Computed values

r2SCAN molecular dynamics run on tungsten diselenide (WSe2), lattice Se atom given an initial recoil energy, 2H polytype, bonded to 3 W, 150-atom cell at 0 K, at r2SCAN+rVV10's lattice, kicked along [0.7 0.3 -1 0.48], 31° from pointing at a bonded neighbour, on a line that passes 0.9 Å from the Se atom 4.6 Å ahead, one trajectory after a recoil of 67.5 eV finished: potential energy relative to the perfect crystal at 61.02 fs = 24.64 eV, potential energy relative to the perfect crystal at 93.95 fs = 40.06 eV, potential energy relative to the perfect crystal at 140.2 fs = 49.95 eV, potential energy relative to the perfect crystal at 206.88 fs = 43.86 eV, potential energy relative to the perfect crystal at 308.22 fs = 40.93 eV, potential energy relative to the perfect crystal at 463.01 fs = 33.71 eV
RPBE on r2SCAN geometries run on Si3N4, recoiling N atom, β-Si3N4 structure, on a threefold axis, bonded to 3 Si, 182-atom cell at 0 K, kicked about 3° off the line of one of its bonds, towards that neighbour, 3° from pointing at a bonded neighbour, 87° from the c axis, on a line that passes 0.1 Å from the Si atom 1.7 Å ahead, one trajectory after a recoil of 51.4 eV (remark: not checked against measurements) finished: trajectory's peak potential energy above that of the defect-free crystal = 38.61 eV
HSE06 on r2SCAN geometries run on gallium nitride (GaN) (P63mc, #186), lattice Ga atom given an initial recoil energy, wurtzite structure, bonded to 4 N, 192-atom cell at 0 K, kicked along [0.78 0.11 -0.89 -1], 52° from pointing at a bonded neighbour, on a line that passes 1.1 Å from the Ga atom 4.4 Å ahead, one trajectory after a recoil of 29.7 eV (remark: not checked against measurements) finished: trajectory's peak potential energy above that of the defect-free crystal = 23.61 eV
PBEsol on r2SCAN geometries run on boron nitride (BN), lattice N atom given an initial recoil energy, hexagonal BN structure, bonded to 3 B, 192-atom cell at 0 K, at r2SCAN+rVV10's lattice, kicked along [1 -0.55 -0.45 -0.43], 45° from pointing at a bonded neighbour, on a line that passes 0.6 Å from the N atom 5.0 Å ahead, one trajectory after a recoil of 24.8 eV (remark: not checked against measurements) finished: trajectory's peak potential energy above that of the defect-free crystal = 17.06 eV
r2SCAN molecular dynamics run on IGZO (InGaZnO4), lattice O atom given an initial recoil energy, layered, Ga/Zn-ordered structure, axes b < a < c, bonded to 3 In and 1 Zn, 182-atom cell at 0 K, kicked about 3° off [010], 43° from pointing at a bonded neighbour, on a line that passes 0.2 Å from the O atom 3.3 Å ahead, one trajectory after a recoil of 14.3 eV (remark: may be off, as a trajectory didn't conserve energy well; may depend on the k-points and the cell's size) finished: potential energy relative to the perfect crystal at 2.57 fs = 0.60 eV, potential energy relative to the perfect crystal at 4.29 fs = 1.67 eV, potential energy relative to the perfect crystal at 6.02 fs = 3.15 eV, potential energy relative to the perfect crystal at 8.77 fs = 4.94 eV, potential energy relative to the perfect crystal at 12.86 fs = 5.02 eV, potential energy relative to the perfect crystal at 18.41 fs = 6.21 eV
PBEsol on r2SCAN geometries run on GaP (F-43m), recoiling Ga atom, bonded to 4 P, 144-atom cell at 0 K, kicked about 3° off [100], 53° from pointing at a bonded neighbour, on a line that passes 1.8 Å from the P atom 4.2 Å ahead, one trajectory after a recoil of 18.8 eV (remark: not checked against measurements) finished: trajectory's peak potential energy above that of the defect-free crystal = 12.34 eV
r2SCAN molecular dynamics run on aluminum arsenide (AlAs) (F-43m, #216), lattice As atom given an initial recoil energy, bonded to 4 Al, 144-atom cell at 0 K, kicked about 3° off [110], 33° from pointing at a bonded neighbour, on a line that passes 0.2 Å from the As atom 4.0 Å ahead, one trajectory after a recoil of 32.6 eV finished: potential energy relative to the perfect crystal at 59.97 fs = 16.04 eV, potential energy relative to the perfect crystal at 89.89 fs = 20.68 eV, potential energy relative to the perfect crystal at 134.5 fs = 22.42 eV, potential energy relative to the perfect crystal at 202.79 fs = 23.57 eV, potential energy relative to the perfect crystal at 302.63 fs = 20.27 eV, potential energy relative to the perfect crystal at 452.71 fs = 19.86 eV
r²SCAN run on molybdenum disulfide (MoS2), lattice Mo atom given an initial recoil energy, 2H polytype, bonded to 6 S, 150-atom cell at 0 K, at r2SCAN+rVV10's lattice, kicked along [-0.32 1 -0.68 -0.47], 16° from pointing at a bonded neighbour, on a line that passes 0.7 Å from the S atom 2.3 Å ahead, one trajectory after a recoil of 22.6 eV (remark: not checked against measurements) finished: trajectory's peak potential energy above that of the defect-free crystal = 18.87 eV
r²SCAN run on AlF3, recoiling Al atom, α-AlF3 structure, bonded to 6 F, 176-atom cell at 0 K, kicked about 3° off [0001], 52° from pointing at a bonded neighbour, on a line that passes 1.4 Å from the F atom 1.1 Å ahead, one trajectory after a recoil of 9.09 eV (remark: not checked against measurements) finished: trajectory's peak potential energy above that of the defect-free crystal = 7.57 eV
r2SCAN molecular dynamics run on silica (SiO2), lattice Si atom given an initial recoil energy, α-quartz structure, bonded to 4 O, 180-atom cell at 0 K, kicked about 3° off [0001], 42° from pointing at a bonded neighbour, on a line that passes 0.9 Å from the O atom 4.3 Å ahead, one trajectory after a recoil of 46.9 eV finished: potential energy relative to the perfect crystal at 3.77 fs = 8.82 eV, potential energy relative to the perfect crystal at 5.08 fs = 11.30 eV, potential energy relative to the perfect crystal at 7.19 fs = 12.09 eV, potential energy relative to the perfect crystal at 11.07 fs = 15.23 eV, potential energy relative to the perfect crystal at 16.87 fs = 19.14 eV, potential energy relative to the perfect crystal at 24.18 fs = 25.74 eV
PBEsol on r2SCAN geometries run on As2GaIn, lattice Ga atom given an initial recoil energy, CuAu-ordered zinc blende structure, bonded to 4 As, 144-atom cell at 0 K, kicked about 3° off [100], 51° from pointing at a bonded neighbour, on a line that passes 1.9 Å from the As atom 4.5 Å ahead, one trajectory after a recoil of 17.2 eV (remark: not checked against measurements) finished: trajectory's peak potential energy above that of the defect-free crystal = 12.36 eV
r2SCAN molecular dynamics run on gallium antimonide (GaSb) (F-43m, #216), lattice Ga atom given an initial recoil energy, bonded to 4 Sb, 144-atom cell at 0 K, kicked about 3° off [111], 3° from pointing at a bonded neighbour, on a line that passes 0.1 Å from the Sb atom 2.6 Å ahead, one trajectory after a recoil of 14.3 eV (remark: the pseudopotentials are a few % off in the closest collision) finished: potential energy relative to the perfect crystal at 655.37 fs = 7.74 eV, potential energy relative to the perfect crystal at 977.87 fs = 7.75 eV